Computed values

When Cs$_{7}$AsTe$_{2}$ (P2/m) is calculated with r2SCAN+rVV10, the volume per atom is 51.0 Å³/atom.

When Zr4Ta9C11 (P-3m1) is calculated with r²SCAN, the volume per atom is 12.4 Å³/atom.